isolated neutral C–Ni atom pair, head-on approach along the lowest potential curve found, at the stated c.m. energy / scalar-relativistic ωB97M-V (remark: not checked against measurements) / distance of closest approach (at 1000 eV) 0.3421 Å / distance of closest approach (at 3000 eV) 0.2119 Å
isolated neutral Na–Cr atom pair, head-on approach along the lowest potential curve found, at the stated c.m. energy / scalar-relativistic CCSD(T) (remark: not checked against measurements) / distance of closest approach (at 3 eV) 1.713 Å / distance of closest approach (at 10 eV) 1.412 Å / distance of closest approach (at 30 eV) 1.151 Å / distance of closest approach (at 100 eV) 0.865 Å / distance of closest approach (at 300 eV) 0.608 Å / distance of closest approach (at 1000 eV) 0.4122 Å
isolated neutral Rb–La atom pair, head-on approach along the lowest potential curve found, at the stated c.m. energy / scalar-relativistic PBE0 (remark: not checked against measurements) / distance of closest approach (at 1000 eV) 0.699 Å / distance of closest approach (at 3000 eV) 0.4951 Å
isolated neutral Be–Ga atom pair, head-on approach along the lowest potential curve found, at the stated c.m. energy / scalar-relativistic MP2 (remark: not checked against measurements) / distance of closest approach (at 1 eV) 1.795 Å / distance of closest approach (at 3 eV) 1.549 Å / distance of closest approach (at 10 eV) 1.256 Å / distance of closest approach (at 30 eV) 0.964 Å / distance of closest approach (at 100 eV) 0.692 Å / distance of closest approach (at 300 eV) 0.4924 Å
isolated neutral Sn–Re atom pair, head-on approach along the lowest potential curve found, at the stated c.m. energy / scalar-relativistic ωB97M-V (remark: not checked against measurements; lacks spin-orbit coupling, which matters here) / distance of closest approach (at 1 eV) 2.061 Å / distance of closest approach (at 3 eV) 1.960 Å / distance of closest approach (at 10 eV) 1.773 Å / distance of closest approach (at 30 eV) 1.541 Å / distance of closest approach (at 100 eV) 1.248 Å
isolated neutral Zn–Xe atom pair, head-on approach along the lowest potential curve found, at the stated c.m. energy / scalar-relativistic MP2 (remark: not checked against measurements) / distance of closest approach (at 1000 eV) 0.650 Å / distance of closest approach (at 3000 eV) 0.4619 Å
isolated neutral Na–Sb atom pair, head-on approach along the lowest potential curve found, at the stated c.m. energy / scalar-relativistic PBE0 (remark: not checked against measurements) / distance of closest approach (at 1000 eV) 0.513 Å / distance of closest approach (at 3000 eV) 0.3433 Å
an isolated pair of neutral Mg and Rb atoms, lowest electronic state found, head-on collision, by centre-of-mass energy / scalar-relativistic LDA (remark: not checked against measurements) / distance of closest approach (at 1000 eV) 0.4868 Å / distance of closest approach (at 3000 eV) 0.3177 Å